Ni5Sn (space group Cmmm) by r2SCAN-L (remark: doubtful: it includes the strain energy of another functional's geometry) => E_f -0.1 eV per atom